With RPBE//r2SCAN+rVV10, we obtain for the etch step *Ga + *OH + HBr(g) → *Ga-Br + H2O(g) (HBr turning OH into H2O) on (0001) surface of GaN with three quarters of the topmost gallium atoms capped by OH and the remainder by H2O (surface unit cell of 1.05 nm²) (remark: not checked against measurements; a higher saddle may lie on the way; other bonds change too; the polar slab has an unscreened field; the saddle covers only a later part of the step; the saddle may be that of another motion; the surface is metastable, as it has a lower form) an E_TS − E_IS of 0.38 eV and a transition-state energy relative to the separated reactants of 0.11 eV.
With HSE06 on r2SCAN+rVV10 geometries, we obtain for Tm-doped polar orthorhombic ZrO2 (Pca2₁) with Tm on 6.25% of cation sites and charge-compensating vacancies on 1.56% of O sites (stress-free, one Zr30Tm2O63 SQS, most favourable unconstrained ferroelectric reversal path identified in a cell of 32 f.u.) (remark: not checked against measurements) a polarization switching barrier of 27.3 meV per formula unit.
With rev-vdW-DF2, we obtain for Fe 5-mer on clean Si(100) reconstructed p(2×2) with buckled dimers (putative global minimum, unreacted with the surface) (remark: the same calculation in r2SCAN+rVV10 missed its lab check; an atom lies within the surface; includes the cost of raising sunken adatoms to the surface; the intact adatom is only metastable; rests on an intact structure that is metastable against reacting with the surface; the flat form isn't level) an energy gain per atom on clustering of isolated adatoms (positive if clustering is favourable) of 0.35 eV.
With DD-PBE0 on HSE06 geometries, we obtain for W on the Hf site (W_Hf) in HfO2 (Pca21) (charge -3, spin 1/2, about C1 symmetry, nucleus: Hf with 7 O at 2.06 to 2.20 Å, 3.48 Å from the atom with the most spin) (remark: hardly checked against measurements for such a metal; the electron may be partly the host's own; the isotropic part lacks core polarization) a ¹⁷⁷Hf isotropic hyperfine parameter a_iso of 12.6 MHz and an axial part (A∥ − A_iso)/2 of the ¹⁷⁷Hf hyperfine tensor of 0.40 MHz.
Calculations on the reaction BCl2* → BCl* + Cl* (decomposition of an adsorbed fragment; the group's Cl moves to a surface Ge atom that is three or more bonds from its site, and its B atom bonds to a surface Ge atom that is bonded to its site) at neighbouring atoms of two dimers in one row (Ge-BCl2 and Ge-Cl) on (001)-(2×1) surface of Ge, clean away from the reaction site (surface cell area 2.56 nm²) with HSE06-D3(BJ)//r2SCAN+rVV10 (remark: r2SCAN+rVV10 missed its lab check on barriers; other bonds change too) yield an E_a,rev of 0.74 eV.
Calculations on interstitial S diffusion in Si2V (P6222) (kick-out of Si by S, rate-limiting saddle for 3D diffusion, S coordinated by 2 V + 3 Si) with DFT-r2SCAN yield a lower vibrational energy ħω of S perpendicular to the migration path (host atoms fixed) of 49 meV and a ħω of S (stiffer of two modes perpendicular to the path, fixed host) of 71 meV.
Calculations on the reaction Ru(acac)3* → Ru(acac)2* + acac* on Al-terminated RuAl(100) precovered with 1.9 CH3CH(CH2)CH3 per nm² (1.61 nm² cell, acac: acetylacetonate) with harmonic transition-state theory on RPBE//rev-vdW-DF2 (remark: a lower path may have been missed; no saddle, and the path may rise further; may be too fast, as any rise to the separated fragments isn't counted) yield a log10(k_1/s⁻¹), forward step, T = 200 °C of 6.8, a log10(k_1/s⁻¹), forward step, T = 300 °C of 7.9 and a log10(k_1/s⁻¹), forward step, T = 400 °C of 8.8.
With PBEsol ΔSCF on r2SCAN+rVV10 geometries, we obtain for a surface Ti atom (bonded to 6 O; 1.5 Å below the adsorbate-free surface's top heavy atom; Ti-O 1.81 to 2.16 Å) beside intact adsorbed ZrCl4 on OH-terminated anatase TiO2(001) (4.7 terminal OH nm⁻²) (coverage = 0.78/nm2) (remark: its lab check passed, but had no case like this; the real surface's full reconstruction is left out; its calibration, in a metal, may not carry over; less sure, as electrons probably drifted into a level that the hole pulls down; less sure for a transition metal in a compound) an E_B(Ti 2p3/2) (adsorbate-free surface E_vac = 0, calibrated to one experimental line) of 462.77 eV.
Calculations on CoAl (Pm-3m) (in shear on (110) along [1-11], other stresses relaxed) with DFT-PBEsol yield a shear force per unit deformed area at 1.4% shear strain of 1.38 GPa, a shear force per unit deformed area at 3.5% shear strain of 3.31 GPa, a shear force per unit deformed area at 7% shear strain of 6.10 GPa, a shear force per unit deformed area at 10.5% shear strain of 8.56 GPa, a shear force per unit deformed area at 14% shear strain of 10.6 GPa and a shear force per unit deformed area at 17.5% shear strain of 12.0 GPa.
Calculations on the reaction O-H* + SnEt4 → O-SnEt3* + C2H6 (first ligand exchange) on α-cristobalite SiO2(101) with a single-silanol surface concentration of 4.9 × 10¹⁴ cm⁻² (1.63 nm² surface cell) with transition-state theory on HSE06-D3(BJ)//r2SCAN+rVV10 with a ωB97M-V cluster correction (remark: r2SCAN+rVV10 missed its lab check on barriers) yield a log10(k/s⁻¹) from the adsorbed state at 100 °C of -2.3, a log10(k/s⁻¹) from the adsorbed state at 200 °C of 0.8, a log10(k/s⁻¹) from the adsorbed state at 300 °C of 2.9 and a log10(k/s⁻¹) from the adsorbed state at 400 °C of 4.3.
With HSE06 ΔSCF on r2SCAN+rVV10 geometries, we obtain for a C atom (bonded to N and 2 C) of intact adsorbed aniline on bare (111) surface of cubic bixbyite In2O3 (coverage = 0.56/nm2) (remark: not checked against measurements) a C 1s XPS chemical shift with respect to aniline in the gas phase (C bonded to N and 2 C) of 0.47 eV.
Calculations on a surface O atom (bonded to Ir, and to C of the adsorbate; 0.8 Å above the adsorbate-free surface's top heavy atom) beside intact adsorbed C2H2 on (2×2)-O_fcc/Ir(111) at θ_O = 0.25 (coverage = 0.98/nm2) with r2SCAN+rVV10 (remark: a bond of the surface opens) yield an interatomic distance between bonded O and Ir atoms of 2.08 angstrom and a length of the O-C bond to the adsorbed species of 1.26 angstrom.
With r2SCAN with HSE06 band edges, we obtain for interstitial Pd in InAlP2 (P-4m2) (remark: a lower state may be missing) a 0–0 transition energy for electron capture starting from charge state +1 of 2.05 eV, a reorganization energy for electron capture by the q = +1 defect of 0.33 eV and a full width at half maximum of the emission band at 300 K for electron capture at charge +1 of 0.32 eV.
With HSE06 on r2SCAN geometries, we obtain for an O atom (bonded to 3 In and 1 Zn; 3.26 Å from the defect) at an O vacancy (charge +2; the missing O was bonded to 2 In, 1 Ga and 1 Zn; nearest metals Zn at 2.0 Å, Ga at 2.5 Å, In at 2.6 Å, In at 2.7 Å and Ga at 2.8 Å) in amorphous indium gallium zinc oxide with an atomic ratio of In:Ga:Zn = 2:1:2 (remark: such values missed their lab check; a learned potential made the glass) a ¹⁷O quadrupole coupling constant (C_Q) of -3.13 MHz.
With r2SCAN on r2SCAN+rVV10 geometries, we obtain for a surface Ag atom (bonded to 9 Ag, and to O of the adsorbate; level with the adsorbate-free surface's top heavy atom; one of 3 alike) beside the adsorbed product of the step H2O → OH* + H* (H2O dissociates at a bond to H) on bare Ag(111) (coverage 0.87 per nm²) (remark: the product may have lower forms) a Bader effective charge of silver in the ground state of 0.16 e and a Bader charge of Ag with the core hole (hole charge included) of 0.59 e.
Calculations on a Si dangling bond (backed by three Si, a centre of the Pb family) with added O near the interface of SiO2 on biaxially strained Si0.75Ge0.25(110) (in-plane lattice constant of Si) (within Si0.75Ge0.25, 0.8 Å from interface no. 2) with HISS (remark: one site in one model; one charge is only metastable; a lower structure may be missing; the passivant also bonds to other atoms; the defect moves or rebonds away from this site; a nearby site is lower; a lower state of another sort isn't counted; the same calculation in HSE06 missed its lab check) yield a thermodynamic charge transition level ε(0/-1) referenced to the Si0.75Ge0.25 valence band maximum of 1.76 eV.
Calculations on the elementary step *SiH2I2 → *SiHI2 + *H on Si-terminated C54-TiSi2(111) in the presence of 4.4 preadsorbed CH3CH(CH3)O per nm² (1.36 nm² surface supercell) with r2SCAN+rVV10//rev-vdW-DF2 (remark: not checked against measurements; the surface itself rearranges; the layer rearranges into a lower form than its reference; an adsorbed state may be short-lived; the layer rearranges into a higher form than its reference, and a lower one may exist; the layer has a lower arrangement that the search missed; the search may have missed a lower arrangement of the layer) yield a ΔE_r (each adsorbed species calculated separately) of 0.57 eV.
With HSE06 on r2SCAN geometries, we obtain for an O atom (bonded to 1 In and 2 Ga; 3.49 Å from the defect) at an O vacancy holding one H (charge -1; as H on metal; the missing O was bonded to 1 In and 2 Ga; nearest metals Ga at 1.6 Å, In at 1.7 Å, Ga at 2.2 Å, Ga at 3.3 Å and In at 3.4 Å) in a-InGaO (In:Ga = 1:5) (remark: such values missed their lab check; a learned potential made the glass; metals trap two of the electrons, and in HSE06 such forms are almost never as stable as charge +1; includes a lasting rearrangement of the glass) a ¹⁷O quadrupole coupling constant (C_Q) of -5.19 MHz.
With r2SCAN+rVV10, we obtain for polar orthorhombic (Pca21) Hf0.5Zr0.5O2 with La on 12.5% of the cation sites and Mo on 6.25% of the cation sites (zero stress, single Hf13Zr13La4Mo2O64 SQS, homogeneous polarization switching via the tetragonal phase) (remark: this method missed its lab check; probably an upper bound; real films switch at far lower fields) a theoretical intrinsic coercivity from the steepest slope of the polarization-reversal path, forward of 5.1 MV/cm and an intrinsic coercive field for backward switching, from the steepest slope of the energy path of 5.1 MV/cm.
Calculations on an O atom (bonded to 3 In and 1 Ga at 1.90 to 2.25 Å) in amorphous indium gallium zinc oxide with an atomic ratio of In:Ga:Zn = 2:3:1 (non-defective cell, melt-quench realization 8) with HSE06 on r2SCAN geometries (remark: such values missed their lab check; a learned potential made the glass) yield a ¹⁷O quadrupole coupling constant (C_Q) of 2.59 MHz.
With r2SCAN+rVV10, we obtain for the band of the rock of CH3 bonded to Si (mixed with the antisymmetric Si-C stretch of CH3 bonded to Si; the 2nd highest in wavenumber of 3 such; 2 modes per cell) at the reacting site after the step O-H* + SiMe3(NMe2) → O-SiMe3* + HNMe2 on O-capped TiN(111), 1 ML O at next-layer N sites, H on one O in three (0.9 nm² supercell) (remark: such values missed their lab check in r2SCAN+rVV10; an idealized termination; the product may have lower forms) an intensity-weighted band center in the harmonic approximation of 775 cm^-1 and a ν̃_harm with H replaced by ²H of 637 cm^-1.
Calculations on a silicon dangling bond back-bonded to three carbon atoms near the interface of SiO2 on the polar basal faces of 4H-SiC (model #3) (0.6 Å into the 4H-SiC from interface 1, the Si face, (0001), of 4H-SiC against SiO2, total charge 0, reaction: Si• + HF → Si-F + H) with DFT-r2SCAN (remark: one path at one site in one model; the released atom ends up bonded, not free; not checked against measurements) yield a forward energy barrier of 1.04 eV, an E_a,rev of 3.74 eV and a reaction energy (negative = exothermic) of -2.70 eV.
Calculations on Ca on Y's site next to Zr on Y's site in cubic Y2O3 (Ia-3) (charge -1, spin 1/2, on the Y site with 6 O at a mean 2.28 Å and the Y site with 6 O at a mean 2.28 Å, about C1 symmetry, nucleus: Y with 6 O at 2.27 to 2.33 Å, 3.82 Å from the atom with the most spin) with DFT-HSE06 (remark: hardly checked against measurements for such a metal; the orbital term is left out, and may be large; the isotropic part lacks core polarization) yield an isotropic hyperfine constant a of yttrium-89 of -18.1 MHz and a ⁸⁹Y uniaxial hyperfine constant (A∥ − a_iso)/2 of -1.16 MHz.
Calculations on H on the S site (H_S) in rock-salt PbS with r2SCAN+rVV10 with HSE06 band edges (remark: a further charge may be stable; this method missed its lab check) yield a maximum stable charge state of 1 e and a lowest charge state that is stable of 0.00 e.